Computed values

Task: estimate the r2SCAN + transition-state theory with r2SCAN vibrations result for the Si vacancy on the Si-terminated C54-TiSi$_2$(111) surface (top atoms shifted to the lowest form found in the cut's own cell, with a the shortest axis and c the longest) (remark: this method missed its lab check on pure metals' adatoms; its lowest form is 2 × Si vacancy plus Si adatom; a lower path may exist; a lower form of the defect may exist; the path runs obliquely to this direction).
Answer: log10 of the defect diffusion coefficient along [-110] in cm²/s at 300 °C -11.1, log10 of the surface mass-transport diffusivity δD (cm³/s) at 100 °C along [-110], stoichiometric crystal -30.4, log10 of the surface mass-transport diffusivity δD (cm³/s) at 300 °C along [-110], stoichiometric crystal -23.5 and log10 of the surface mass-transport diffusivity δD (cm³/s) at 400 °C along [-110], stoichiometric crystal -21.5